We ran r2SCAN on r2SCAN+rVV10 geometries on a free-standing ZrO2 slab (parent phase: polar orthorhombic Pca21, orientation: (100), cation layers: 6) (2 Sm_Zr (2nd cation layer) + 1 V_O per 1×2 cell, cell area 51 Å², clean slab, polar axis ∥ [001]) (remark: not checked against measurements) and found that its Sm dopant solution energy vs. bixbyite Sm2O3 taken in and monoclinic ZrO2 expelled is 0.630 eV per Sm and its change in vacuum-level discontinuity on dopant incorporation (surface near the dopants minus remote surface) is -0.43 eV.
When a free-standing (001) film of 6 cation layers cut from monoclinic (P21/c) HfO2 (2×1 cell, bare, doped with 2 Sm for Hf and 1 O vacancy per 53 Å² cell, dopants in the second cation layer) is calculated with PBEsol on r2SCAN+rVV10 geometries (remark: not checked against measurements; includes a move of the O vacancy to the surface), the Sm dopant solution energy vs. bixbyite Sm2O3 taken in and monoclinic HfO2 expelled is 0.409 eV per Sm and the change in vacuum-level discontinuity on dopant incorporation (surface near the dopants minus remote surface) is -1.06 eV.